r2SCAN gives Ni2AuSi4 (space group R-3m) a worst-axis ρ0λ of 43.2 ×10⁻¹⁶ Ω m².

r2SCAN predicts that cubic Ni4 Rh1 Zr1 (space group F-43m, No. 216) has a C11 of 342 GPa, a C12 of 143 GPa and a C44 of 107 GPa.

r2SCAN+rVV10 predicts that triclinic C20H14Br2O2 (space group P-1, No. 2) has a n(C 2p) per atom summed over filled states of 2.7, an occupied C 2p band center relative to the valence band maximum of -5.08 eV, a n(H 1s) per atom summed over filled states of 0.7, an occupied H 1s band center relative to the valence band maximum of -5.72 eV, a n(O 2p) per atom summed over filled states of 4.3 and an occupied O 2p band center relative to the valence band maximum of -5.05 eV.

r2SCAN+rVV10 predicts that monoclinic Br1 C1 Y1 (space group C2/m, No. 12) has a shear modulus G of 18.4 GPa, a Young's modulus (Y) of 46.7 GPa, a transverse contraction ratio of 0.27, a crystallographic density Dx of 4.67 g cm⁻³, a hydrostatic bulk modulus of 30.8 GPa and a universal anisotropy of 2.7.

r2SCAN+U gives FeAs2O6 (space group C2/m) a maximum spin moment within an atomic sphere of 3.55 Bohr magnetons.

r2SCAN gives tetragonal Ce2 Pb1 Pt2 (space group P4/mbm, No. 127) a Ce-5d N(EF) per eV per Ce atom of 0.59, a Ce-4f N(EF) per eV per Ce atom of 1.20, a Pt-5d N(EF) per eV per Pt atom of 0.14, a Pb-6s N(EF) per eV per Pb atom of 0.028 and a Pb-6p N(EF) per eV per Pb atom of 0.42.

r2SCAN gives tetragonal Al2 Au1 Sc3 (space group P4/mmm, No. 123) a Vzz(Al) of 0.14 ×10²¹ V/m², an EFG asymmetry parameter η at the Al site of 0.00, a magnitude of CQ(Al) of 0.503 MHz and a maximum aluminum nuclear quadrupole resonance (NQR) frequency of 0.151 MHz.

r2SCAN predicts that tetragonal Ir1 Pd1 Ti2 (space group P4/mmm, No. 123) has a density of states at the Fermi level of 0.86 per eV per atom.